Relaxed structures from a DFT study of the etch step (*N)2Si(OH)2 + H2O(g) + H2O(g) → (*N)Si(OH)3 + *NH + H2O(g) (H2O breaking the Si-N back bond, with a second H2O as the proton's relay; once the site has reacted with 1 H2O; the site also has a dative bond to *NH2) on β-Si3N4(0001) with 6.0 OH and 6.0 NH per nm²

They can include metastable forms, forms that only their symmetry keeps from distorting, and reference structures, such as a clean host or a free molecule. Many lattices were held, and may come from another functional. Learned potentials proposed many of the starting structures, and made any amorphous part.

A slab (40 H, 60 N, 11 O and 45 Si atoms), relaxed in r2SCAN+rVV10 with the first 60 atoms held:
156
Lattice="13.1581 0 0 -6.5791 11.3953 0 0 0 25" pbc="T T F"
H 10.907 0.976 6
H 6.859 1.361 6
H 1.971 1.461 6
H 4.328 4.775 6
H 0.28 5.159 6
H 8.55 5.26 6
H -2.251 8.573 6
H 6.859 8.958 6
H 1.971 9.058 6
H 4.546 1.866 6.36
H -0.657 2.727 6.36
H 9.269 3.005 6.359
H -2.033 5.664 6.36
H 5.922 6.525 6.36
H 2.689 6.803 6.359
H 4.546 9.463 6.36
H -0.657 10.323 6.36
H -3.89 10.602 6.359
N 8.772 0 7.197
Si 10.487 0.212 7.197
Si 7.731 1.379 7.197
Si 1.52 2.207 7.197
N -0.203 2.392 7.197
N 4.609 2.426 7.197
N 8.752 2.779 7.197
N 2.193 3.798 7.197
Si 3.908 4.011 7.197
Si 1.152 5.177 7.197
Si 8.099 6.006 7.197
N -1.97 6.225 7.197
N 6.376 6.191 7.197
N 2.173 6.577 7.197
N -4.386 7.597 7.197
Si -2.672 7.809 7.197
Si 7.731 8.975 7.197
Si 1.52 9.804 7.197
N -0.203 9.989 7.197
N 4.609 10.023 7.197
N -4.406 10.375 7.197
N 4.386 0 8.649
N 10.985 1.02 8.649
N 1.97 1.372 8.649
N 6.783 1.406 8.649
Si 5.059 1.591 8.649
Si -1.152 2.42 8.649
Si 9.251 3.586 8.649
N -2.193 3.799 8.649
N 4.406 4.818 8.649
N 0.203 5.205 8.649
N 8.549 5.171 8.649
Si -1.52 5.389 8.649
Si 5.427 6.218 8.649
Si 2.672 7.384 8.649
N 4.386 7.597 8.649
N -2.173 8.617 8.649
N 1.97 8.969 8.649
N 6.782 9.003 8.649
Si 5.059 9.188 8.649
Si -1.152 10.017 8.649
Si -3.908 11.183 8.649
N 8.766 0.005 10.109
Si 10.485 0.199 10.093
Si 7.737 1.397 10.097
Si 1.5 2.212 10.096
N -0.225 2.402 10.1
N 4.627 2.42 10.091
N 8.767 2.794 10.101
Si 3.916 3.997 10.106
Si 1.161 5.19 10.115
Si 8.086 6.002 10.098
N -1.943 6.206 10.109
N 6.358 6.185 10.098
N 2.184 6.593 10.098
N -4.381 7.587 10.118
Si -2.659 7.791 10.1
Si 7.745 8.98 10.095
Si 1.502 9.814 10.091
N -0.221 9.99 10.098
N 4.615 10.011 10.095
N -4.382 10.37 10.093
N 2.196 3.802 10.169
N 10.976 0.993 11.541
N 2.008 1.337 11.458
N 6.79 1.439 11.544
Si 5.068 1.579 11.547
N 8.527 5.172 11.548
Si 2.678 7.429 11.54
N 1.945 8.985 11.54
N 6.806 9.019 11.545
Si -1.172 2.393 11.565
Si 9.25 3.601 11.567
N 4.397 4.81 11.569
N 0.249 5.21 11.597
Si -1.487 5.378 11.574
Si 5.414 6.222 11.555
N 4.396 7.616 11.644
N -2.157 8.586 11.551
Si 5.09 9.204 11.561
Si -1.156 9.992 11.566
Si -3.896 11.174 11.557
N -2.185 3.798 11.668
N -2.176 11.381 11.663
H 2.177 1.947 12.252
N 4.5 2.434 12.929
N 2.223 6.562 12.943
Si 10.451 0.231 13.019
Si 7.715 1.363 13.012
N -0.285 2.324 13.012
N 8.748 2.736 12.973
Si 8.127 6.026 13.008
N -2.022 6.243 12.972
N 6.422 6.245 12.956
Si -2.691 7.834 13.023
Si 7.738 8.975 13.017
Si 1.536 9.814 13.012
N -0.166 9.995 12.975
N 4.567 10.056 12.963
N -4.424 10.35 12.957
N 8.751 0.002 13.127
H 0.487 1.687 13.144
Si 3.932 4.045 13.054
Si 1.177 5.218 13.081
N -4.385 7.605 13.141
H 4.001 1.804 13.561
H 9.522 2.614 13.632
N 2.255 3.94 13.561
H -2.512 5.621 13.62
H 2.997 6.507 13.603
H 6.136 6.988 13.598
H 4.129 9.429 13.639
H -0.473 10.713 13.634
H -0.273 3.081 13.679
H -3.789 10.451 13.744
H 5.504 5.213 14.07
H -0.644 5.918 14.071
H 11.714 1.543 14.2
H 5.968 1.942 14.21
H 8.461 4.23 14.215
O 10.852 1.095 14.338
O 6.713 1.324 14.301
O 4.623 4.846 14.313
O 8.632 5.184 14.311
O 0.135 5.373 14.332
H 1.86 8.052 14.277
O -2.218 8.671 14.337
O 6.754 8.909 14.321
H -1.302 8.986 14.259
O 2.074 8.997 14.32
H 6.056 9.584 14.283
O 2.442 1.573 14.788
Si 2.052 3.146 15.109
H 2.329 0.959 15.521
O 0.535 3.077 15.682
H 0.141 3.94 15.859
H 3.778 4.279 15.9
O 3.01 3.795 16.24

A slab (40 H, 60 N, 11 O and 45 Si atoms), relaxed in r2SCAN+rVV10 with the first 60 atoms held:
156
Lattice="13.1581 0 0 -6.5791 11.3953 0 0 0 25" pbc="T T F"
H 10.907 0.976 6
H 6.859 1.361 6
H 1.971 1.461 6
H 4.328 4.775 6
H 0.28 5.159 6
H 8.55 5.26 6
H -2.251 8.573 6
H 6.859 8.958 6
H 1.971 9.058 6
H 4.546 1.866 6.36
H -0.657 2.727 6.36
H 9.269 3.005 6.359
H -2.033 5.664 6.36
H 5.922 6.525 6.36
H 2.689 6.803 6.359
H 4.546 9.463 6.36
H -0.657 10.323 6.36
H -3.89 10.602 6.359
N 8.772 0 7.197
Si 10.487 0.212 7.197
Si 7.731 1.379 7.197
Si 1.52 2.207 7.197
N -0.203 2.392 7.197
N 4.609 2.426 7.197
N 8.752 2.779 7.197
N 2.193 3.798 7.197
Si 3.908 4.011 7.197
Si 1.152 5.177 7.197
Si 8.099 6.006 7.197
N -1.97 6.225 7.197
N 6.376 6.191 7.197
N 2.173 6.577 7.197
N -4.386 7.597 7.197
Si -2.672 7.809 7.197
Si 7.731 8.975 7.197
Si 1.52 9.804 7.197
N -0.203 9.989 7.197
N 4.609 10.023 7.197
N -4.406 10.375 7.197
N 4.386 0 8.649
N 10.985 1.02 8.649
N 1.97 1.372 8.649
N 6.783 1.406 8.649
Si 5.059 1.591 8.649
Si -1.152 2.42 8.649
Si 9.251 3.586 8.649
N -2.193 3.799 8.649
N 4.406 4.818 8.649
N 0.203 5.205 8.649
N 8.549 5.171 8.649
Si -1.52 5.389 8.649
Si 5.427 6.218 8.649
Si 2.672 7.384 8.649
N 4.386 7.597 8.649
N -2.173 8.617 8.649
N 1.97 8.969 8.649
N 6.782 9.003 8.649
Si 5.059 9.188 8.649
Si -1.152 10.017 8.649
Si -3.908 11.183 8.649
Si 10.492 0.19 10.094
Si 7.741 1.382 10.089
N -0.222 2.407 10.098
N 4.616 2.415 10.088
N 8.766 2.781 10.089
Si 3.908 3.992 10.093
Si 1.168 5.169 10.093
Si 8.084 6.012 10.095
N -1.962 6.211 10.092
N 6.361 6.196 10.092
N 2.181 6.583 10.095
N -4.38 7.597 10.125
Si -2.66 7.801 10.099
Si 7.749 8.995 10.091
Si 1.495 9.81 10.091
N -0.224 9.998 10.098
N 4.622 10.008 10.098
N -4.39 10.392 10.095
N 2.197 11.392 10.109
Si 1.508 2.158 10.205
N 2.191 3.773 10.178
N 6.807 1.422 11.534
Si 5.085 1.593 11.546
Si -1.225 2.415 11.483
Si 9.222 3.601 11.545
N 4.397 4.822 11.528
N 8.5 5.158 11.542
Si -1.508 5.392 11.546
Si 5.415 6.213 11.547
Si 2.67 7.426 11.538
N 1.932 8.981 11.541
N 6.803 8.991 11.536
N 4.381 0.015 11.63
N 10.995 0.982 11.561
N 10.938 3.812 11.608
N 0.224 5.211 11.552
N 4.388 7.6 11.637
N -2.13 8.565 11.551
Si 5.091 9.177 11.553
Si -1.183 10.012 11.559
Si -3.931 11.203 11.587
N 1.828 1.323 11.704
N 4.632 2.477 12.936
N -4.29 10.155 12.88
Si 10.461 0.181 13.02
Si 7.724 1.352 13.004
N -0.317 2.547 12.993
N 8.772 2.713 12.95
Si 3.949 4.028 12.992
Si 1.182 5.225 12.995
Si 8.1 5.971 13.021
N -2.008 6.217 12.969
N 6.405 6.209 12.956
N 2.188 6.593 12.96
Si -2.686 7.809 13.021
Si 7.761 8.887 12.983
Si 1.512 9.816 13.009
N -0.186 10.024 12.968
N 4.536 9.993 12.964
N 2.184 11.39 13.129
N 8.783 7.524 13.16
H -0.308 3.524 13.284
N 2.231 3.869 13.274
Si 1.275 1.687 13.528
H 4.016 1.852 13.506
H 9.522 2.668 13.638
H -2.516 5.595 13.601
H 2.978 6.467 13.595
H 6.098 6.909 13.632
H 4.012 9.364 13.575
H -0.49 10.741 13.631
H -0.997 2.146 13.663
H -3.683 10.307 13.678
O 0.279 0.352 13.876
H 5.959 1.921 14.136
H -0.598 5.766 14.144
H 5.974 9.47 14.103
O 2.765 1.102 14.157
H 8.382 4.174 14.245
H -1.291 8.975 14.232
O 10.976 0.998 14.348
O 6.734 1.341 14.298
H 2.139 3.702 14.294
O 4.392 4.885 14.318
O 8.598 5.118 14.321
O 0.168 5.168 14.284
H 5.323 5.156 14.29
H 1.856 8.048 14.253
O -2.188 8.618 14.344
O 6.759 8.912 14.28
O 2.039 9 14.322
H -5.798 11.026 14.264
H 11.894 0.675 14.551
H 2.745 1.267 15.108
O 1.098 2.456 15.108
H 0.381 3.069 15.287

A slab (42 H, 60 N, 12 O and 45 Si atoms), relaxed in r2SCAN+rVV10 with the first 60 atoms held:
159
Lattice="13.1581 0 0 -6.5791 11.3953 0 0 0 25" pbc="T T F"
H 10.907 0.976 6
H 6.859 1.361 6
H 1.971 1.461 6
H 4.328 4.775 6
H 0.28 5.159 6
H 8.55 5.26 6
H -2.251 8.573 6
H 6.859 8.958 6
H 1.971 9.058 6
H 4.546 1.866 6.36
H -0.657 2.727 6.36
H 9.269 3.005 6.359
H -2.033 5.664 6.36
H 5.922 6.525 6.36
H 2.689 6.803 6.359
H 4.546 9.463 6.36
H -0.657 10.323 6.36
H -3.89 10.602 6.359
N 8.772 0 7.197
Si 10.487 0.212 7.197
Si 7.731 1.379 7.197
Si 1.52 2.207 7.197
N -0.203 2.392 7.197
N 4.609 2.426 7.197
N 8.752 2.779 7.197
N 2.193 3.798 7.197
Si 3.908 4.011 7.197
Si 1.152 5.177 7.197
Si 8.099 6.006 7.197
N -1.97 6.225 7.197
N 6.376 6.191 7.197
N 2.173 6.577 7.197
N -4.386 7.597 7.197
Si -2.672 7.809 7.197
Si 7.731 8.975 7.197
Si 1.52 9.804 7.197
N -0.203 9.989 7.197
N 4.609 10.023 7.197
N -4.406 10.375 7.197
N 4.386 0 8.649
N 10.985 1.02 8.649
N 1.97 1.372 8.649
N 6.783 1.406 8.649
Si 5.059 1.591 8.649
Si -1.152 2.42 8.649
Si 9.251 3.586 8.649
N -2.193 3.799 8.649
N 4.406 4.818 8.649
N 0.203 5.205 8.649
N 8.549 5.171 8.649
Si -1.52 5.389 8.649
Si 5.427 6.218 8.649
Si 2.672 7.384 8.649
N 4.386 7.597 8.649
N -2.173 8.617 8.649
N 1.97 8.969 8.649
N 6.782 9.003 8.649
Si 5.059 9.188 8.649
Si -1.152 10.017 8.649
Si -3.908 11.183 8.649
Si 10.501 0.196 10.102
Si 7.747 1.381 10.089
Si 1.521 2.189 10.142
N -0.214 2.398 10.102
N 4.62 2.413 10.092
N 8.763 2.785 10.092
N 2.195 3.782 10.113
Si 3.909 3.997 10.093
Si 1.162 5.169 10.097
Si 8.074 6.007 10.101
N -1.966 6.221 10.091
N 6.349 6.193 10.104
N 2.18 6.58 10.095
N 8.765 7.594 10.119
Si -2.674 7.804 10.094
Si 7.74 8.988 10.095
Si 1.506 9.8 10.098
N -0.217 9.99 10.097
N 4.622 10.006 10.108
N -4.389 10.383 10.091
N 2.205 11.388 10.12
N 6.813 1.404 11.534
Si -1.212 2.446 11.502
N 4.376 4.806 11.542
N 0.215 5.179 11.545
Si -1.502 5.408 11.55
N -2.192 8.611 11.538
N 1.939 8.956 11.545
N 6.8 9.024 11.55
N 4.4 0.011 11.649
N 11.012 0.999 11.57
N 1.922 1.342 11.611
Si 5.098 1.599 11.551
Si 9.222 3.611 11.553
N 10.936 3.824 11.603
N 8.499 5.17 11.551
Si 5.402 6.192 11.569
Si 2.661 7.383 11.561
Si 5.079 9.179 11.571
Si -1.17 10 11.556
Si -3.894 11.189 11.551
N 4.381 7.597 11.671
N 4.654 2.485 12.942
N 8.758 2.716 12.947
N -1.975 6.278 12.923
N -4.324 10.247 12.932
Si 10.462 0.214 13.023
Si 7.734 1.343 13.001
N -0.282 2.614 13.02
Si 3.834 3.986 12.991
Si 1.164 5.113 13.004
Si 8.113 5.984 13.036
N 6.405 6.206 12.968
N 2.176 6.497 12.961
Si -2.685 7.805 13.009
Si 7.749 8.909 12.998
Si 1.522 9.793 13.006
N -0.177 10 12.967
N 4.565 10.031 12.995
N 2.137 3.705 13.112
N 2.188 11.37 13.123
Si 1.489 2.003 13.219
N 8.776 7.561 13.152
H -0.445 3.558 13.383
H 4.17 1.88 13.616
H 9.497 2.691 13.648
H 2.951 6.404 13.621
H 4.037 9.401 13.604
H -3.554 10.156 13.594
H -0.478 10.716 13.63
H -0.843 2.024 13.661
H 6.082 6.888 13.654
H -5.431 11.229 13.695
H -1.79 5.808 13.804
O 0.585 0.624 13.86
H 5.997 9.562 14.113
H 6.031 1.959 14.201
H 1.852 8.013 14.239
O 10.89 1.176 14.277
O 6.756 1.315 14.308
H 8.347 4.213 14.297
O 4.262 4.873 14.307
O 0.129 5.117 14.281
H 5.193 5.146 14.264
O -2.237 8.669 14.324
H -1.309 8.951 14.259
O 2.057 8.962 14.309
O 6.763 8.978 14.301
O 8.571 5.153 14.357
O 2.646 1.697 14.479
H 2.48 0.855 14.914
H 0.391 4.529 15.034
H 11.313 0.837 15.101
H 0.023 0.541 15.355
H 1.683 2.914 15.811
O 0.833 3.283 16.102
O 12.639 0.688 16.19
H 0.304 2.514 16.374
H 6.187 11.316 16.757
